crystal, space group, method, result, expt.
MnPd2, No. 12, DFT-r2SCAN, shear modulus 59.4 GPa; Young's modulus 158 GPa; Poisson ratio 0.33; density 9.96 g/cm³; hydrostatic bulk modulus 152 GPa; universal anisotropy index 1.2, -
B1 GdN, -, DFT-r2SCAN, net magnetic moment 3.50 μB/atom, saturation moment per atom = 3.3 μB (0 K)
Y2Fe5Ni3B2, No. 183, DFT-r2SCAN, bulk modulus 152 GPa, -
Zn3In2O6, No. 11, DFT-r2SCAN, distance to the next valence band 0.00 eV, -